At the PBE level, the (101) facet of CuAl2-type chromium diantimonide (10.8 Å film) shows a net spin moment of 0.76 Bohr magnetons per atom.